Calculations on Cr migration by the vacancy mechanism in NbSi2 (P6222) (on Nb's site, paired with a vacancy of Nb, rich limits set by the pure elements or spontaneous vacancies, ignoring other compounds) with optB86b-vdW on r2SCAN geometries (remark: the same calculation in r2SCAN missed its lab check; an upper bound; diffusion in real samples may be far faster) yield an activation energy of diffusion with equilibrium vacancies (Nb-rich) of 8.14 eV and an activation energy of diffusion with equilibrium vacancies (Si-rich) of 6.54 eV. With r2SCAN + transition-state theory, we obtain for H_i in a-In-Hf-O (In:Hf = 5:1) (mean over sites) (remark: a learned potential made the glass; not checked against measurements) a log10 of the lowest-barrier hop's rate per second (charge +1, the proton moves to another O, at 100 °C) of 4.9, a log10 of the lowest-barrier hop's rate per second (charge +1, the proton moves to another O, at 250 °C) of 7.2 and a log10 of the lowest-barrier hop's rate per second (charge +1, the proton moves to another O, at 400 °C) of 8.5. With DLPNO-CCSD(T)/CBS//B3LYP-D4 plus ωB97M-V/SMD solvation, we obtain for aqueous-phase scission of the aluminum–phosphorus bond in AlCl2(H2O)-PH2 (a molecular model for AlP) by HCl (3 further explicit waters, etchant at 1 mol/L, its parts already together, a path on which the metal first binds the new group) (remark: this method missed its lab check; the metal has fewer neighbors than in many solids, so may react far more easily than its film; the metal may hold too few waters; ωB97M-V's barriers on metals are below measured ones) a Gibbs energy barrier at 25 °C (largest rise from the reactants or any minimum reached first) of 51.5 kJ/mol and a log10 of the Eyring rate per bond in s⁻¹ (25 °C, 1 mol/L of preassociated etchant) of 3.8. Calculations on the reaction Si-OH + H2S → Si-SH + H2O of one molecule with one Si-OH bond in amorphous SiO2 with one OH group per six Si atoms (Si36O75H6 model) (at one 1.61 Å bond picked as typical, with the attacked Si bonded to 4 O, and the leaving O to 1 H and 1 Si at an angle of 120° to the bond) with r2SCAN+rVV10 (remark: this method missed its lab check on reaction energies; the glass is a bond-switching model) yield a reaction energy (from the free gas and the empty glass, with the by-product removed to the gas, negative if favourable) of 0.68 eV.